Simulation summary

| formula | symmetry | theory | remark | excess enthalpy over a mechanical mixture of I41/a TiZrO4 and I41/a TiSnO4 [meV atom⁻¹] |
|---|---|---|---|---|
| Ti2ZrSnO8 | I-4 | DFT-PBEsol | doubtful: the cell and its end members may not have kept one structure | 1.534 |